According to optB88-vdW//rev-vdW-DF2, the reaction CH2CNHC* → CH2CNC* + H* on Co/Si-terminated CoSi(100) (remark: the same calculation in rev-vdW-DF2 missed its lab check) has a reaction barrier measured from the adsorbed reactant of 1.40 eV.
At the DFT (PBEsol) level, tetragonal Sc2RuIn in P4/mmm (remark: not checked against measurements) shows a total Fermi surface area, summed over both spins of 18.1 Å⁻², a ⟨vF⟩ of 6.37 ×10⁵ m/s and a Fermi-level DOS per atom of 0.348 states/(eV atom).